DFT results

Calculations on the band of the Si-O stretch of OH bonded to Si (mixed with the bend of OH bonded to Si; motion of the slab's own bonds; 5 modes per cell) at the reacting site after the step Ta-O-H* + HfCl4 → Ta-O-HfCl3* + HCl (earlier: TaCl5 binds at O-H and loses Cl as HCl, then H2O replaces the grafted group's Cl with OH, releasing HCl (four times)) on Q³ α-cristobalite SiO2(101) surface (4.9 SiOH nm⁻²) (simulation cell of 1.6 nm²) with r2SCAN+rVV10 (remark: such values missed their lab check in r2SCAN+rVV10; the product may have lower forms) yield a harmonic wavenumber (intensity-weighted mean) of 934 cm-1 and a harmonic wavenumber with D in place of H of 923 cm-1.